{"formula": "tetragonal GaRu2Ti", "sg": "P4/mmm", "case": "cell parameters taken from TiRu2Al", "xc": "GGA-PBEsol", "nearest-neighbor distance averaged over all atoms [Å]": 2.606, "average distance from the Ga site to its 8 nearest neighbors [Å]": 2.606}